Computed values

step in which adsorbed CHC(O)O and adsorbed O react to give adsorbed CC(O)O and adsorbed OH on Ir(100) by harmonic transition-state theory on r²SCAN+rVV10//rev-vdW-DF2 (remark: the same calculation in rev-vdW-DF2 missed its lab check on barriers) => log10 of the forward rate constant in site⁻¹ s⁻¹ at 200 °C and unit coverages 6.0, log10 of the forward rate constant in site⁻¹ s⁻¹ at 300 °C and unit coverages 7.2, log10 of the forward rate constant in site⁻¹ s⁻¹ at 400 °C and unit coverages 8.0, log10 of the reverse reaction rate per site in s⁻¹ at unit coverages and 300 °C 8.5